First-principles data

When sodium on the aluminum site in corundum (Al2O3) (charge 0, spin 1, about C1 symmetry, nucleus: Al with 6 O at 1.78 to 2.03 Å, 1.96 Å from the atom with the most spin, mean of 2 alike) is calculated with r2SCAN on HSE06 geometries (remark: the isotropic part lacks core polarization), the isotropic ²⁷Al HFCC is -6.76 MHz and the ²⁷Al anisotropic hyperfine constant b (A∥ = a + 2b) is 0.37 MHz.

When tantalum on the aluminum site in AlN (charge 0, spin 1, about C3v symmetry, nucleus: Al with 4 N at 1.87 to 1.91 Å, 3.31 Å from the atom with the most spin, mean of 3 alike) is calculated with HSE06 (remark: the isotropic part lacks core polarization), the isotropic ²⁷Al HFCC is 7.78 MHz and the ²⁷Al anisotropic hyperfine constant b (A∥ = a + 2b) is 0.59 MHz.